We ran r2SCAN on HSE06 geometries on Ti on La's site in hexagonal La2O3 in P-3m1 (charge +2, spin 1/2, about Cs symmetry, nucleus: La with 7 O at 2.35 to 2.83 Å, 4.98 Å from the atom with the most spin, mean of 2 alike) (remark: the isotropic part lacks core polarization) and found that its isotropic ¹³⁹La hyperfine coupling a is 2.66 MHz and its axial ¹³⁹La hyperfine coupling b (A∥ = a + 2b) is 1.28 MHz.